Calculated properties

rMS-RPBEl run on MgRh6Pt (C2/m), at 5 GPa finished: density of states within about 0.2 eV of the Fermi level = 1.062 states/eV per atom
PBEsol+DMFT run on CrTa2NbN4 (R3m, #160) finished: calculated band gap = 0.00 eV
r²SCAN+D3(BJ) run on C6Cl4S4 (P21/c, #14) finished: mean electron effective mass = 1.44 electron masses
MACE-MPA-0 (machine-learned potential) run on Y2SbTe (Imma, #74) finished: formation energy = -1.30 eV per atom
GGA-PBEsol run on MoGa2 (P6222, #180) finished: density of states within about 0.4 eV of the Fermi level = 0.479 states/eV per atom
rev-vdW-DF2 run on Ti3Br2Cl4 (P3m1, #156) finished: formation energy = -1.61 eV per atom
DFT-LDA run on TiAu4 (C2/m, #12) (remark: doubtful: it includes the strain energy of another functional's geometry) finished: formation energy = -0.26 eV per atom
HSE run on Cs3MoO3Cl3 (R3, #146) (remark: doubtful) finished: hole mass (harmonic mean over directions) = 3.291 m_e
GGA-PBEsol run on rutile ruthenium dioxide, (001) biaxial strain, ε = -3% finished: density of states within about 0.2 eV of the Fermi level = 0.548 states/eV per atom, energy relative to the unstrained cell = 27.38 meV/atom, mean in-plane stress, positive in tension = -14.58 GPa
rVV10 run on Fe2PtNiN (P4/mmm), at 15 GPa finished: net magnetic moment = 1.19 μB per atom
r²SCAN run on Cu3Se2 (R32, #155), (0001) biaxial strain, ε = +1.2% finished: lattice constant a = 6.337 Å, lattice constant c = 7.309 Å, density = 6.832 g/cm³, mean distance to the nearest neighbour = 2.478 Å, shortest distance from Se to its first shell of neighbours = 2.478 Å, longest distance from Se to its first shell of neighbours = 2.501 Å [lab value: unstrained Cu3Se2 (umangite, P-421m): density = 6.59 g/cm³ (calculated from unit cell, X-ray cell)]
HSE run on rhombohedral LaAlO3 (R-3c) finished: lattice constant a = 5.358 Å, lattice constant c = 13.06 Å, density = 6.560 g/cm³, mean distance to the nearest neighbour = 2.019 Å, shortest distance from La to its first shell of neighbours = 2.490 Å, longest distance from La to its first shell of neighbours = 2.868 Å [lab value: a = 3.792 Å (pseudocubic, 298 K, pseudocubic cell), density = 6.532 g/cm³ (perovskite, from unit-cell volume)]